DFT results

second transition state in the aqueous cleavage of the Ga-O bond of Ga(OH)2(H2O)-OIn(OH)2(H2O) (a cluster model of an oxide of In, Ga, Zn or Sn, such as IGZO or ITO) by H2O2 (keeping its O-O bond), 3 further explicit waters, etchant at 1 mol/L, a path on which the metal first binds the new group; at this point: Ga-O breaks / ωB97M-V/SMD//B3LYP-D4 / WBI of the Ga–O bond to the leaving group: 0.13